1. [Hf(C6H12NO3)(OH)(H2O)2]⁰(aq), capped octahedral, singlet, ligand bound by 3 alcohol O and 1 amine N; ligand, in any protonation state: triethanolamine: B3LYP-D4/C-PCM with 12 explicit outer waters mean d(Hf–O_alcohol) 2.078 Å, mean length of the Hf–N bonds to the ligand's amine donors 2.486 Å, mean Hf–OH bond distance 2.145 Å, Hf–water bond distance (avg.) 2.312 Å, total number of HBs donated to the outer solvating waters 4, number of hydrogen bonds accepted from outer-sphere water molecules 8
2. Fe_4 cluster on α-cristobalite SiO2(101) with 4.9 single silanols per nm², unreacted with the surface: rev-vdW-DF2 (remark: the same calculation in r2SCAN+rVV10 missed its lab check; may include a change of the surface itself; rests on an intact structure that is metastable against reacting with the surface) energy of the heaped or upright form relative to the flat-lying form -0.68 eV
3. t-phase ZrO2 (space group P42/nmc) with 12.5 cation% La and 6.25 cation% W, relaxed lattice parameters and positions (zero stress), one Zr26La4W2O64 SQS, no configurational averaging: DFT (r2SCAN) (remark: the same calculation in r2SCAN+rVV10 missed its lab check; the tetragonal cell is distorted, and is tetragonal only on average) total energy relative to the ferroelectric orthorhombic phase (Pca21) -35.2 meV per formula unit
4. B4 Al0.75Sc0.25N with 2.08% cation deficiency and 2.08% nitrogen deficiency in the form of charge-compensating vacancies, cell relaxed to zero stress, single Al35Sc12N47 SQS, all units switched together via the layered hexagonal phase: DFT (LDA) P_s along c (ΔP/2) 102.4 μC/cm2